Calculations on Hf0.5Zr0.5O2 (Pca2₁) doped with Ti at 6.25% of the cation sublattice ((001) film, -2% biaxial strain, Hf15Zr15Ti2O64 SQS cell, single domain, axis 1 = long axis, axis 3 ∥ P (fluorite reference)) with r²SCAN+rVV10 (remark: not checked against measurements) yield a stiffness coefficient C44 of 95 GPa, a stiffness coefficient C55 of 104 GPa and a stiffness coefficient C66 of 152 GPa. With CCSD(T)//ωB97X-D3(BJ), we obtain for the gas-phase dissociative electron attachment e⁻ + TeCl(NHMe) → Te(NHMe) + Cl⁻ (remark: not checked against measurements) a thermochemical threshold Eth(0 K) of -0.76 eV. Calculations on the reaction AlCl3(g) + H* → AlCl2* + HCl(g) (exchange with a surface group; the molecule's Cl atom bonds to the surface group's H atom, and the rest of the molecule stays on the surface) at a surface Ga atom on hydrogen-terminated GaN(0001) surface (fractional H surface coverage 0.75, slab supercell with 1.05 nm² surface area per side) with rev-vdW-DF2//r²SCAN+rVV10 (remark: not checked against measurements) yield an energy of adsorption before reaction, with negative values for bound states of -1.44 eV, an E_rxn (separated products vs. separated reactants) of 0.04 eV, a reaction energy to the adsorbed product state, referenced to the separated reactants, before desorption of -0.58 eV and a desorption energy of the volatile product of 0.62 eV. Calculations on F on O's site in amorphous In-Ga-Zn oxide (In:Ga:Zn = 1:1:4) (charge +1, as a fluoride ion, with F bonded to Ga at 1.88 Å, Ga at 2.00 Å, Zn at 2.49 Å) with DFT (r2SCAN) (remark: a learned potential made the glass) yield a highest defect-mode frequency in the harmonic, fixed-host approximation of 463 cm-1 and a net charge on that F (Bader partitioning) of -0.79 e. With rev-vdW-DF2, we obtain for BHCl* → BCl* + H* on Rh(211) (remark: not checked against measurements) a surface reaction energy ΔE, each adsorbate in its own cell of -0.46 eV. Calculations on Ca-doped polar orthorhombic ZrO2 (Pca2₁) with Ca on 3.12% of cation sites and charge-compensating vacancies on 1.56% of O sites (σ = 0, Zr31CaO63 SQS (one configuration), monodomain, direction 1 = longest axis, direction 3 = +P defined from the fluorite structure) with hybrid DFT (HSE06) (remark: not checked against measurements) yield a d33 of -1.2 pm/V, a d31 of -3.4 pm/V, a d32 of -2.9 pm/V, a d15 of -3.7 pm/V, a d24 of 7.2 pm/V and an effective d33,f of a film clamped by its substrate, along c of -3.06 pm/V. Calculations on wurtzite-structure AlN containing 2.08 at.% lithium and 4.17 at.% hafnium relative to total cations (fully relaxed Al45Hf2LiN48 supercell, one special quasi-random structure) with DFT (LDA) yield a longitudinal sound velocity v33^D of 9.85 km s⁻¹. With rev-vdW-DF2, we obtain for the reaction CH2CCHC(CH2)O* + O* → CH2C(O)CHCCH* + OH* on the Mo(110) surface (remark: not checked against measurements) a surface reaction energy ΔE, each adsorbate in its own cell of 0.32 eV. Calculations on the gas-phase dissociation PtH → Pt + H with r²SCAN-D4//ωB97X-D3(BJ) (remark: not checked against measurements; a ground state's spin is unsure) yield a bond cleavage energy at 0 K of 3.53 eV. With r²SCAN+rVV10, we obtain for an adsorbed palladium cluster of 5 atoms on clean monoclinic HfO2(-111) (energetically preferred flat adsorption geometry) a minimum Pd-Pd interatomic distance in the cluster of 2.51 Å, a minimum distance to surface O atoms of 2.09 Å, a Bader charge transfer from the cluster to the support (positive when the cluster loses electrons) of -0.05 e, a net Hirshfeld spin moment of the cluster of 0.0 μ_B and a cluster–support adhesion energy, E_adh (gas-phase cluster fixed in the adsorbed geometry as reference, positive for binding) of 6.11 eV. With DD-PBE0 on HSE06 geometries, we obtain for a vacancy of Al next to interstitial H in wurtzite AlN (P63mc) (charge +1, spin 3/2, about Cs symmetry, nucleus: Al with 4 N at 1.87 to 1.88 Å, 1.88 Å from the atom with the most spin, mean of 2 alike, the higher in isotropic coupling's size of 2 such) (remark: a state with opposed spins is lower; the ground state is unsure; the sign means little, as η is near 1) a quadrupole coupling constant CQ(²⁷Al) of 3.02 MHz. Calculations on the 180° domain wall on (10-10) in wurtzite Ga0.685Sc0.315N (the zigzag inversion boundary IDB*, one random arrangement of 216 sites) with r²SCAN+rVV10 yield a Ga mean bond length (domain interior) of 1.960 Å, a Sc mean bond length (domain interior) of 2.076 Å, a ⟨d(Ga)⟩ at the DW of 1.954 Å and a ⟨d(Sc)⟩ at the DW of 2.087 Å.